DFT results

According to r2SCAN meta-GGA, TiNb₅ [Cmmm] has a volume of 18 Å³/atom.